Calculated properties

Crystal & Symmetry & Case & Functional & Remark & Binding energy to the dislocation (positive if they attract, charge -1) [eV] \\
\hline
Si & Fd-3m & Fe on Si's site at the Lomer edge dislocation, Burgers vector 1/2⟨110⟩, line along ⟨110⟩, glide plane (001), core structure: 5/7 ring, one defect per 15.4 Å of line & dielectric-dependent r2SCAN hybrid on r2SCAN geometries & the same calculation in r2SCAN missed its lab check; the crystal between the cell's cores is strongly sheared & 0.97 \\